r²SCAN+rVV10 run on tetragonal Na2Sn3Br8 (P-4m2, No. 115) finished: calculated bandgap = 1.21 eV
DFT-HSE06 run on CuAu-ordered AgInSe2 (P-4m2) finished: calculated bandgap = 0.73 eV; vs experimental value: AgInSe2 (phase not stated): band gap = 1.19 eV (direct, bulk)
HSEsol run on orthorhombic KCuSc2S4 (Cmcm, No. 63) finished: volume = 19.6 Å^3/atom
r²SCAN+rVV10 run on monoclinic LuBi3O4Se2 (Cm, No. 8) finished: ΔHf = -1.71 eV/atom
DFT-PBE run on cubic Cs2TlFeF6 (Fm-3m, No. 225) finished: magnetization M = 0.00 μB per atom
DFT-r2SCAN run on monoclinic CsCu3Si4O12 (C2/m, No. 12) finished: volume = 12.7 Å^3/atom
DFT-HSE06 run on tetragonal KTl2PdCl5 (P4/mmm, No. 123) finished: maximum on-site magnetic moment = 1.07 Bohr magnetons, saturation magnetisation μ_0M_s = 0.00 T
the learned potential PET-MAD (on structures that it relaxed and DFT didn't) run on tetragonal LiGaO2 (P4_12_12, No. 92), ion: Li, by: vacancy finished: lithium vacancy migration energy Em (machine-learning interatomic potential) = 0.69 eV, Em(V_Li) for 3D percolation (MLIP) = 0.69 eV